Calculated properties

Within r²SCAN, LiYb(CN2)2 (Pbcn) is found to have a bandgap pressure coefficient αP of 3.2 meV/GPa, a theoretical ∂Eg/∂(ln V) of -0.13 eV, a theoretical dE_g^dir/d ln V of -0.13 eV, a normalized volume derivative of the magnetic moment, (V/M)(dM/dV) of 0.00 and a modulus of hydrostatic compression of 42.4 GPa.

Ba₄In₂Te₂S₅ (P4/mbm, tetragonal) was studied in r2SCAN+rVV10, where its bandgap pressure coefficient αP equals -14.9 meV/GPa, its theoretical ∂Eg/∂(ln V) equals 0.57 eV, its theoretical dE_g^dir/d ln V equals 0.70 eV and its modulus of hydrostatic compression equals 38.5 GPa.

S (C222₁, orthorhombic) was studied in r2SCAN+rVV10, where its bandgap pressure coefficient αP equals -15.2 meV/GPa, its theoretical ∂Eg/∂(ln V) equals 0.17 eV, its theoretical dE_g^dir/d ln V equals -0.64 eV and its modulus of hydrostatic compression equals 10.9 GPa. When S (Fddd) is measured, the bulk modulus is 7.61 GPa (298 K). When S (orthorhombic, Fddd) is measured, the pressure slope of the gap is -74 meV/GPa (298 K, indirect gap, up to 25 GPa, optical absorption).

Within r2SCAN+U, MnGaNbO₆ (P4₂nm, tetragonal) is found to have a bandgap pressure coefficient αP of 22.0 meV/GPa, a theoretical ∂Eg/∂(ln V) of -5.00 eV, a theoretical dE_g^dir/d ln V of -5.00 eV, a normalized volume derivative of the magnetic moment, (V/M)(dM/dV) of 0.53 and a modulus of hydrostatic compression of 227 GPa.